Q: What does HSE12s give for MgAg2MoSe4 (I-4) (remark: not the ground state)?
A: The hole effective mass mh* harmonically averaged over directions is 1.161 m₀, the G_VRH is 13.12 GPa, the isotropic Young's modulus in the Voigt–Reuss–Hill (VRH) scheme is 36.08 GPa, the elastic constant C11 is 61.28 GPa, the elastic constant C12 is 41.51 GPa and the elastic constant C13 is 42.87 GPa.

Q: What does PBEsol+D3(BJ) give for rhombohedral C5N4 (R3c) ((11-20) in-plane biaxial strain of +2%) (remark: doubtful)?
A: The hole effective mass mh* harmonically averaged over directions is 3.478 m₀.